First-principles data

At the HSE06 level, CsZnPH4Br4 (P21/c) shows a calculated least direct gap of 5.16 eV.